Calculations on Hf4CoNi [No. 97] with r2SCAN yield a theoretical band gap with spin-orbit coupling of 0.00 eV. With HSE06, we obtain for ThCuPO [No. 129] a theoretical band gap with spin-orbit coupling of 0.00 eV.